| crystal | system | functional | remark | ω_harm (lowest mode of the band) [cm⁻¹] | harmonic frequency ω of the band's highest-frequency mode [cm⁻¹] |
|---|---|---|---|---|---|
| pristine Ru(0001) | band of the antisymmetric deformation of CH3 bonded to N (mixed with the umbrella of CH3 bonded to N; the higher in wavenumber of 2 such; 15 modes per cell) at the reacting site after the step Ti(NMe2)4 → Ti(NMe2)3* + NMe2*, 1.0 nm² per periodic cell | r2SCAN+rVV10 | such values missed their lab check in r2SCAN+rVV10; the product may have lower forms | 1414 | 1495 |
| amorphous SiO₂ surface with 4.1 OH groups per nm² | band of the antisymmetric deformation of CH3 bonded to C (mixed with the bend of CH bonded to two C and Ru; 3 modes per cell) at the reacting site before the step O-H* + O-Ru(EtCp)* → (O)2Ru* + EtCpH (earlier: Ru(EtCp)(dmpd) binds at O-H and loses dmpd as Hdmpd; dmpd = 2,4-dimethylpentadienyl), 1.5 nm² per periodic cell | r2SCAN+rVV10 | such values missed their lab check in r2SCAN+rVV10; one small patch, and a learned potential made the glass | 1480 | 1496 |
| bare Ir(111) | band of the umbrella of CH3 bonded to Ga (2 modes per cell) at the reacting site after the step GaMe3 → GaMe2* + Me*, 1.0 nm² cell | r2SCAN+rVV10 | such values missed their lab check in r2SCAN+rVV10; the product may have lower forms | 1158 | 1164 |
| β-phase Si₃N₄ (10-10) surface with areal densities of 4.5 NH₂/nm² and 4.5 NH/nm² | band of the rock of CH3 bonded to Si (mixed with the antisymmetric Si-C stretch of CH3 bonded to Si; motion of the slab's own bonds; the 3rd highest in wavenumber of 3 such; 2 modes per cell) at the reacting site after the step N-H* + SiMe3(NMe2) → N-SiMe3* + HNMe2, 1.3 nm² per periodic cell | r2SCAN+rVV10 | such values missed their lab check in r2SCAN+rVV10; the product may have lower forms; less sure, as it couples to atoms that were held | 661 | 677 |
| otherwise uncovered (001) face of silicon in its 2×1 reconstruction | band of the bend of SiH bonded to three Si (2 modes per cell) at the reacting site before the step Br* + H* → HBr(g) (at the two atoms of one dimer (Si-Br and Si-H)), 2.4 nm² per periodic cell | r2SCAN+rVV10 | - | 605 | 621 |
| otherwise H-terminated Ge(110) | band of the bend of GeH bonded to three Ge (2 modes per cell) beside the reacting site before the step SiH4(g) → SiH3* + H* (at two bonded surface atoms (bare Ge and bare Ge)), 1.4 nm² per periodic cell | r2SCAN+rVV10 | - | 566 | 580 |
| amorphous InGaZnO4 with 6.9 OH per nm² | band of the torsion of CH3 bonded to C (2 modes per cell) at the reacting site before the step O-H* + O-SiH2(NHtBu)* → (O)2SiH2* + tBuNH2 (earlier: SiH2(NHtBu)2 binds at O-H and loses NHtBu as tBuNH2), 1.2 nm² cell | r2SCAN+rVV10 | such values missed their lab check in r2SCAN+rVV10; one small patch, and a learned potential made the glass | 304 | 314 |